BaCaNCl in R3m; r2SCAN+rVV10; density: 4.18 g/cm³; energy above competing phases: 42 meV/atom; cohesive energy: 4.37 eV/atom